Calculated properties

The etch step (*Ge)(*GeF)2GeF + MeOH(g) → (*Ge)(*GeF)2Ge(OCH3) + HF(g) (MeOH replacing F) on Ge(110), with one F on each top Ge atom (1.36 nm² cell) was studied in r2SCAN+rVV10, where its bond distance of the new Ge–O bond in the final state equals 1.77 Å.